Calculated properties

Q: What does r2SCAN give for Eu on CdTe(001)?
A: The interface energy is -4.30 J/m^2.

Task: estimate the r2SCAN result for the Pd2B/AlGaSb2(001) interface.
Answer: interface energy 0.20 J/m^2